Computed values

Compound & Case & Functional & Remark & Result \\
\hline
Zr in place of one Rh atom 0.7 Å below the stepped Rh(211) surface & - & r2SCAN+rVV10 on rescaled rev-vdW-DF2 geometries & the same calculation in rev-vdW-DF2 missed its lab check on pure metals; the slab may have a lower magnetic state & substitution energy of Zr for Rh relative to bulk Zr and bulk Rh -2.95 eV; seg. energy (ref. like site at depth 4.5 Å, negative favors this site) -0.91 eV \\
substitutional H at a lattice site 3.9 Å below the stepped Ru(10$\bar{1}$5) surface & H sits at the side of the vacancy, whose formation is included & BEEF-vdW on rescaled rev-vdW-DF2 geometries & the same calculation in rev-vdW-DF2 missed its lab check on pure metals & substitutional energy of H in place of Ru (H from ½ H$_2$ gas, Ru to bulk Ru) 2.63 eV \\
substitutional Hf at the Si site 3.4 Å below the Si/Ti-terminated TiSi(210) surface & axes b < c < a & rev-vdW-DF2 & this method missed its lab check on pure metals & substitution energy of Hf for Si relative to bulk Hf and bulk Si 3.60 eV; seg. energy (ref. like site at depth 5.0 Å, negative favors this site) 0.21 eV \\
substitutional H at the Si site 5.1 Å below the Si/Ti-terminated Ti$_5$Si$_3$(0001) surface & H sits at the side of the vacancy, whose formation is included & BEEF-vdW on rescaled rev-vdW-DF2 geometries & the same calculation in rev-vdW-DF2 missed its lab check on pure metals & substitutional energy of H in place of Si (H from ½ H$_2$ gas, Si to bulk Si) 3.11 eV \\
Ni_Ti in Ti(0001) (site depth 4.5 Å) & - & r2SCAN+rVV10 on rescaled rev-vdW-DF2 geometries & the same calculation in rev-vdW-DF2 missed its lab check on pure metals; magnetic, but relaxed without spin & substitution energy E$_{sub}$ (Ni from FM bulk Ni, Ti to bulk Ti) -0.05 eV \\
substitutional Sc at the Si site 4.2 Å below the Ru/Si-terminated CsCl-type RuSi(110) surface & - & RPBE on rescaled rev-vdW-DF2 geometries & the same calculation in rev-vdW-DF2 missed its lab check on pure metals & substitution energy of Sc for Si relative to bulk Sc and bulk Si -0.58 eV \\
Nb in place of one Pd atom in the top plane of the Pd(111) surface & - & r2SCAN+rVV10 on rescaled rev-vdW-DF2 geometries & the same calculation in rev-vdW-DF2 missed its lab check on pure metals & substitution energy of Nb for Pd relative to bulk Nb and bulk Pd -2.18 eV; seg. energy (ref. like site at depth 4.5 Å, negative favors this site) 0.80 eV \\
Ta(110) with one top-layer Ta atom replaced by Pd & - & RPBE on rescaled rev-vdW-DF2 geometries & the same calculation in rev-vdW-DF2 missed its lab check on pure metals & substitution energy of Pd for Ta relative to bulk Pd and bulk Ta -1.16 eV; seg. energy (ref. like site at depth 4.6 Å, negative favors this site) -0.44 eV \\